First-principles data

| Formula | Functional | Remark | Surface reaction energy ΔE, each adsorbate in its own cell [eV] |
|---|---|---|---|
| elementary step Mo(N(CH3)2)(NH3)* → Mo(NH3)* + N(CH3)2* over β-Mo2N(001) with mixed Mo/N termination | RPBE//rev-vdW-DF2 | this method puts whole depositions too far uphill | 0.50 |
| the reaction TiF* + H* → Ti* + HF* on Al-terminated γ-TiAl(110) | rev-vdW-DF2 | this method puts whole depositions too far uphill | 2.52 |